Simulation summary

Calculations on the reaction Ir(hfac)(CO)2* → Ir(hfac)(CO)* + CO* on Ir(111) precovered with 5.6 CO per nm² (1.61 nm² cell, hfac: hexafluoroacetylacetonate) with RPBE//rev-vdW-DF2 (remark: the reactant is unbound in this method, so this means little) yield an activation barrier relative to the adsorbed reactant of 0.32 eV. Calculations on the reaction Rh(hfac)(CO)₂* → Rh(hfac)(CO)* + CO* on Rh(211) precovered with 5.6 Al per nm² (1.78 nm² cell, hfac: hexafluoroacetylacetonate) with optB88-vdW//rev-vdW-DF2 (remark: the same calculation in rev-vdW-DF2 missed its lab check on clean surfaces' barriers; it may split as it lands) yield an activation barrier relative to the adsorbed reactant of 0.26 eV. With rev-vdW-DF2, we obtain for the step Mo((CH₃)₃CN)2(N(CH₃)₂)2* ⟶ Mo((CH₃)₃CN)(N(CH₃)₂)2* + (CH₃)₃CN* over Mo(110) bearing 9.1 × 10¹⁴ CO cm⁻² (surface cell area 1.75 nm²) (remark: this method missed its lab check on clean surfaces' barriers; the barrier may be far too high, as the path may not begin at the reactant's lowest pose; the layer rearranges into a higher form than its reference, and a lower one may exist; only an estimate, as no saddle converged) an activation barrier relative to the adsorbed reactant of 3.16 eV and a TS energy vs. gas-phase reactant of 1.93 eV. With r²SCAN+rVV10//rev-vdW-DF2, we obtain for the decomposition of surface-bound H₂O to surface-bound OH and H on Ru(101̄5) with 5.9 coadsorbed C₂H₅ per nm² (surface cell area 1.35 nm²) (remark: the same calculation in rev-vdW-DF2 missed its lab check on clean surfaces' barriers; the layer has a lower arrangement that the search missed; the search may have missed a lower arrangement of the layer) an activation barrier relative to the adsorbed reactant of 0.56 eV. Calculations on the reaction Co(tmeda)Cl* → Co(tmeda)* + Cl* on Co/Si-terminated CoSi2(110) (tmeda: tetramethylethylenediamine) with optB88-vdW//rev-vdW-DF2 (remark: the same calculation in rev-vdW-DF2 missed its lab check; only an estimate, as no saddle converged) yield an activation barrier relative to the adsorbed reactant of 0.16 eV. With RPBE//rev-vdW-DF2, we obtain for the reaction Ni(iPr-dad)2* → Ni(CH3CH(CH3)NCHCHNC(CH3)CH3)(iPr-dad)* + H* on Al/Ni-terminated NiAl(110) precovered with 0.6 iPr-dad per nm² (1.64 nm² cell, iPr-dad: 1,4-diisopropyl-1,4-diazabutadiene) (remark: the reactant is unbound in this method, so this means little) an activation barrier relative to the adsorbed reactant of 1.51 eV.